According to DFT (r2SCAN), substitutional nitrogen on the carbon site (N_C) in hexagonal Mn4AlC2As in No. 187 (1 out of 8) has an electronic DOS in a window of about ±0.4 eV centered on the Fermi energy of 0.430 states/eV per atom, a spin polarization P close to the Fermi level of -19.74 %, a net magnetic moment of the simulation cell (spin only) of 33.71 μ_B and a maximum local spin moment of 2.350 μ_B.
At the HSE03 level, a neutral Rh vacancy in ScHfRhZn in F-43m (32-atom cell) shows an electronic DOS in a window of about ±0.4 eV centered on the Fermi energy of 0.536 states/eV per atom.
At the r²SCAN+rVV10 level, substitutional cobalt on the aluminum site (Co_Al) (site 5 of 7) in triclinic WAl4 in No. 1 (1 out of 24) shows an electronic DOS in a window of about ±0.4 eV centered on the Fermi energy of 0.386 states/eV per atom.
According to OFR2, a neutral Sb-on-Cu antisite (site 1 of 2) in Pd5Cu2Sb in Fmmm (32-atom cell) has an electronic DOS in a window of about ±0.4 eV centered on the Fermi energy of 0.496 states/eV per atom.